Simulation summary

TiRb2F5 (P4/mmm), chlorine atom occupying a fluorine lattice site (2-fold site), 1/20 substitution / SevenNet-l3i5 (machine-learned potential) / substitutional energy 2.45 eV
Mn3Si (Fm-3m), cobalt atom occupying a manganese lattice site (next to 4 Mn and 4 Si), 1/24 substitution / optB86b-vdW (remark: doubtful) / average DOS within approximately ±0.4 eV of the Fermi level 0.924 states/eV per atom / spin polarization around the Fermi energy 63.74 % / total magnetic moment per cell 10.56 Bohr magnetons / max. atomic spin moment m_s 2.202 Bohr magnetons